formula  symmetry  system  functional  distance from the Ba atom to its nearest neighbour, As (charge +1) [Å]  displacement of the Ba atom from the lattice site (charge +1) [Å]  distance from the Ba atom to its nearest neighbour, As (charge 0) [Å]  displacement of the Ba atom from the lattice site (charge 0) [Å]  distance from the Ba atom to its nearest neighbour, As (charge -1) [Å]  displacement of the Ba atom from the lattice site (charge -1) [Å]
luzonite Ga0.75Al0.25As  P-43m  Ba substitutional on Al (Ba_{Al}), an ordered alloy  r²SCAN  2.86  1.05  2.94  0.96  2.96  0.77